mBEEF predicts that a neutral zirconium vacancy defect (6-fold site) in Ge2 Pd4 Si2 Zr3 [No. 12] (calculated in a cell of 33 atoms) has a density of states within about 0.4 eV of the Fermi level of 0.347 states/eV per atom.
DFT-HSE06 predicts that bromine-site tellurium (2-fold site) in Br3 Cd1 In1 [No. 62] (1/24 substitution) has a calculated widest gap near the Fermi level of 1.346 eV, a calculated gap between filled and empty levels of 1.202 eV, a net spin moment of the cell of 1 μB and a largest spin moment on one atom of 0.272 μB.